Mg2Zn3Se4Te [Cm] by DFT-PBEsol -> atomic volume 25 Å3/atom
ordered In₀.₅Ga₀.₅S₀.₂₅Te₀.₇₅ [#160] by DFT-PBEsol -> lowest optical phonon frequency at Γ (imaginary shown as negative) 44.69 cm⁻¹
TiMgN₂ [#166], (101̄0) surface plane, t_film = 4.3 Å by DFT-PBEsol -> calculated bandgap energy 0.0 eV
Bi₂MgTe₄ [#166], isolated sheet, 2-layer stack by r2SCAN+D3(BJ) (remark: doubtful) -> electron effective mass 0.12 m_e
LaCa₅N₄ [#12], (1 0 0) surface plane, t_film = 22.7 Å by DFT (LDA) -> E_vac − E_F 3.1 eV
Ni₂H [#164], V_{H}×, supercell of 27 atoms by DFT-PBEsol -> D(E) averaged from about 0.4 eV below to about 0.4 eV above E_F 1.426 states/eV per atom, DOS spin polarization near E_F -25.73 %, total magnetic moment per cell 3.881 Bohr magnetons, max. atomic spin moment m_s 0.296 Bohr magnetons
Ga3Al5As6Sb2 [Cm], Sn substituting for Sb (next to 3 Al and 1 Ga), 1 in 6 by DFT-PBEsol (remark: doubtful: the moment doesn't fit the electron count, so bands are partly filled on this k-mesh) -> total magnetic moment per cell 0.552 Bohr magnetons, max. atomic spin moment m_s 0.052 Bohr magnetons
RuNbGe [#187] by MGGAC -> D(E) averaged from about 0.2 eV below to about 0.2 eV above E_F 0.475 states/eV per atom, average v_F 5.955 10⁵ m/s
Ni2AuSn4 [R-3m] by DFT (r2SCAN) -> D(E) averaged from about 0.4 eV below to about 0.4 eV above E_F 0.356 states/eV per atom
GaAlInBP₄ [#6] by hybrid DFT (HSE06) -> incompressibility 83 GPa
CoAuS₂ [#166], (101̄0) surface plane, t_film = 4.8 Å by DFT-PBEsol -> E_vac − E_F 5.6 eV
β-GaCo, Li_{Ga}, 1 in every 16 substituted by DFT (r2SCAN) -> lattice constant a 2.838 Å, average distance from the dopant site to its 8 nearest neighbors 2.494 Å, atomic volume change ΔΩ/Ω_0 -0.594 %
CuAuRh₂Sc₄ [#166], Ni_{Cu}, 1 in every 4 substituted by hybrid DFT (HSE06) -> energy of substitution -0.3 eV
CrGe₂F₆ [#2], isolated sheet, 2-layer stack by HISS -> calculated bandgap energy 4.6 eV
BiRh₂Ba₃O₉ [#164], V_{Rh}×, supercell of 30 atoms by DFT (r2SCAN) (remark: doubtful: the moment doesn't fit the electron count, so bands are partly filled on this k-mesh) -> calculated energy separation between the highest filled and lowest empty states 0.000 eV
Zn₄O₃S [#121], As_{S}, 1 in every 4 substituted by DFT-PBEsol (remark: doubtful) -> total magnetic moment per cell 0.332 Bohr magnetons, max. atomic spin moment m_s 0.092 Bohr magnetons
Ti₂Al₂GeO₉ [#12], N_{O} (site 1 of 7), 1 in every 18 substituted by SevenNet-l3i5 (machine-learned potential) -> energy of substitution 4.5 eV
NiFe₂Te₂ [#72], isolated sheet, 2-layer stack by HSE06+D3(BJ) -> calculated bandgap energy 0.0 eV
TaHf₂Se₃Te₃ [#8], isolated sheet, 1L by DFT (LDA) (remark: doubtful: it includes the strain energy of another functional's geometry) -> ΔH_f -0.8 eV atom⁻¹
ordered RbAuSe₀.₅Te₀.₅ [#38], (0 1 0) surface plane, t_film = 7.0 Å by HSEsol (remark: doubtful: the cells may differ in a second way, such as a distortion that only some of them made, so their differences needn't come from the stated change) -> ionization energy 5.1 eV
Ti2MoCu [Fm-3m], (110) surface, 4.3 Å film by hybrid DFT (HSE06) -> calculated bandgap energy 0.0 eV
HgAg₂SiSeTe₃ [#8], (0 1 0) surface plane, t_film = 4.4 Å by hybrid DFT (HSE06) -> calculated lowest direct band-gap energy E_dir 2.417 eV
Sn₂Cu [#62] by hybrid DFT (HSE06) -> calculated bandgap energy 0.0 eV
ordered Cd₀.₅Zn₀.₅Te [#5], Ag_{Cd} (site 2 of 3), 1 in every 9 substituted by PET-MAD-S 1.6 (machine-learned potential) -> energy of substitution 1.1 eV